DFT results

Compound & Symmetry & Method & Result & experimental value \\
\hline
Cs$_{2}$MnGeCl$_{6}$ & Fm$\bar{3}$m & r2SCAN meta-GGA & density ρ 3.58 g cm⁻³; E$_{compound}$ − E$_{competing}$ phases 31 meV per atom; cohesive energy E$_{c}$ 3.35 eV atom⁻¹ & - \\
Sn$_{3}$Ge$_{2}$Br$_{8}$ & P$\bar{3}$m1 & r2SCAN+rVV10 & density ρ 4.47 g cm⁻³; E$_{compound}$ − E$_{competing}$ phases 51 meV per atom; cohesive energy E$_{c}$ 2.99 eV atom⁻¹ & - \\
TbPO4 & I41/amd & DFT (PBE) & density ρ 5.65 g cm⁻³; E$_{compound}$ − E$_{competing}$ phases -163 meV per atom & - \\
strontium rhodium boride (Sr$_{3}$Rh$_{8}$B$_{6}$) & Fmmm & r2SCAN meta-GGA & density ρ 8.05 g cm⁻³; E$_{compound}$ − E$_{competing}$ phases -2 meV per atom; cohesive energy E$_{c}$ 5.69 eV atom⁻¹; electronic density of states at the Fermi level N(E$_{F}$) 0.27 per eV per atom & - \\
rubidium copper oxide (RbCuO$_{2}$) & Cmcm & r2SCAN+rVV10 & density ρ 3.98 g cm⁻³; E$_{compound}$ − E$_{competing}$ phases -61 meV per atom; cohesive energy E$_{c}$ 3.82 eV atom⁻¹ & - \\
titanium palladium antimonide (Ti$_{6}$PdSb$_{2}$) & P$\bar{6}$2m & r2SCAN meta-GGA & density ρ 6.52 g cm⁻³; E$_{compound}$ − E$_{competing}$ phases 41 meV per atom; cohesive energy E$_{c}$ 4.62 eV atom⁻¹; electronic density of states at the Fermi level N(E$_{F}$) 0.78 per eV per atom & - \\
tantalum rhodium germanide (TaRhGe) & Pnma & DFT (PBEsol) & density ρ 13.12 g cm⁻³; electronic density of states at the Fermi level N(E$_{F}$) 0.19 per eV per atom & - \\
tungsten disulfide & Pma2 & DFT (PBE) & density ρ 5.99 g cm⁻³; E$_{compound}$ − E$_{competing}$ phases 157 meV per atom; cohesive energy E$_{c}$ 5.51 eV atom⁻¹ & WS2 (C7, P63/mmc): density 7.5 g/cm³; WS2 (P63/mmc): cohesive energy 5.71 eV per atom (heats of formation) \\
terbium gold germanide (Tb$_{2}$AuGe$_{6}$) & Cm & r2SCAN meta-GGA & density ρ 8.46 g cm⁻³; electronic density of states at the Fermi level N(E$_{F}$) 0.277 per eV per atom & - \\
potassium copper manganese fluoride (K$_{2}$CuMnF$_{6}$) & I4/mmm & r2SCAN meta-GGA & density ρ 3.78 g cm⁻³; E$_{compound}$ − E$_{competing}$ phases -2 meV per atom; cohesive energy E$_{c}$ 4.12 eV atom⁻¹ & - \\
strontium lanthanum iron oxide (SrLaFeO$_{4}$) & I4mm & r2SCAN+U & density ρ 6.04 g cm⁻³ & - \\
BaMgSi & I41md & r2SCAN meta-GGA & density ρ 3.44 g cm⁻³; E$_{compound}$ − E$_{competing}$ phases 161 meV per atom; cohesive energy E$_{c}$ 3.12 eV atom⁻¹ & BaMgSi (anti-PbFCl type, P4/nmm): density 3.81 g/cm³ (directly measured density) \\